DFT results

According to r2SCAN+rVV10, a shorted capacitor of polar (Pca21) Hf0.5Zr0.5O2 (001) between Ta-ended TaN(111) electrodes (8 cation planes thick, ordered alloy, rock-salt TaN strained to fit the film, abrupt single-domain model, polarization counted from cubic fluorite, with 1/2 N added for each outermost cation at its top interface, polarized toward the top interface) (remark: not checked against measurements; an electrode reconstructed; the film became distorted at an interface; an electrode reconstructed in the reference capacitor; includes any change in the interface's reconstruction) has an energy relative to the stoichiometric interface (N$_{2}$ reference at 0 K, uncorrected) of -3.28 eV per N added.